[HSE06] S1 Sn1 (P212121), (010) face, 14.8 Å film: IP = 5.3 eV [measured: S1 Sn1 (Pnma): ionisation energy = 4.71 eV (single crystal, 300 K, XPS)]